Calculated properties

Task: estimate the r²SCAN+rVV10 result for the reaction Si-CH3 + H2S → Si-SH + CH4 of one molecule with one Si-CH3 bond in a-SiCN:H (39 at.% H, Si36N22C28H54) (at one 1.87 Å bond picked for a low transition state, with the attacked Si bonded to 1 N and 3 C, and the leaving C to 3 H and 1 Si at angles of 111°, 111° and 112° to the bond) (remark: the glass is a bond-switching model).
Answer: ZPE correction to the energy of the reactant complex (relative to the isolated molecule and pristine glass) 0.06 eV and reaction zero-point correction ΔZPE (vs. free gas and empty glass, by-product outgassed) 0.08 eV

Task: estimate the HISS result for interstitial hydrogen in amorphous indium zinc oxide (In:Zn = 2:1) (mean over samples) (remark: a learned potential made the glass; the activation energy is too high, to judge by measurements).
Answer: long-range migration barrier from the lowest-energy site, charge state +1 1.47 eV

Task: estimate the PBEsol on rescaled r²SCAN geometries result for a neutral Pd vacancy (V_Pd) in palladium silicide in No. 189 (the lowest of the inequivalent Pd sites, removed Pd referred to the pure element) (remark: not checked against measurements).
Answer: defect formation energy 1.72 eV

Q: What does r2SCAN give for substitutional Al solute on the Re site at the (0001) deformation fault (I2) in rhenium in No. 194 (remark: this method missed its lab check; the reference site may not be converged)?
A: The change in fault energy per 1% of sites, estimated for a dilute random solid solution is 4.2 mJ/m².